Simulation summary

Task: estimate the r2SCAN-D4//ωB97X-D3(BJ) result for the O⁻ + RuO₂F₂⁺ ion-pair channel of gas-phase RuO₃F₂ under electron impact (remark: not checked against measurements).
Answer: thermochemical threshold at 0 K 11.75 eV

Q: What does r2SCAN-D4//ωB97X-D3(BJ) give for the gas-phase dissociative ionization e⁻ + GeCl2(CO) → GeCl(CO)⁺ + Cl + 2 e⁻ (remark: not checked against measurements)?
A: The thermochemical threshold at 0 K is 11.13 eV.